Calculated properties

Al14Ru (P4_2/mnm, No. 136) was studied in DFT-r2SCAN, where its nearest neighbours (Al–Al) equals 2.52 Å and its nearest neighbours (Ru–Al) equals 2.60 Å.

Within r2SCAN+U, Ni4RaO8 (R-3m, No. 166) is found to have an electron density of states mass of 8.4 m_e, an effective density of conduction states at 300 K of 6.1e+20 per cm³, a distance to the next conduction band of its spin of 0.00 eV, a hole mass of 4.2 m_e, a hole density of states mass of 6.2 m_e and an effective density of valence states at 300 K of 3.9e+20 per cm³.

Within DFT-r2SCAN, TaRh2Pt6 (P42/mnm) is found to have an electrons per atom (filled shells, Ta 5d) of 3.7, a band centre from the Fermi level (filled shells, Ta 5d) of -3.87 eV, an electrons per atom (filled shells, Rh 4d) of 8.2, a band centre from the Fermi level (filled shells, Rh 4d) of -2.76 eV, an electrons per atom (filled shells, Pt 5d) of 8.9 and a band centre from the Fermi level (filled shells, Pt 5d) of -3.73 eV.

AuPdF4 (C2/c, No. 15) was studied in DFT-r2SCAN, where its net magnetic moment equals 0.00 μB/atom.